{"formula": "CdMg3SeTe2S", "sg": "Pmm2", "xc": "DFT-PBEsol", "mean distance from S to its 4 nearest neighbours [Å]": 2.498}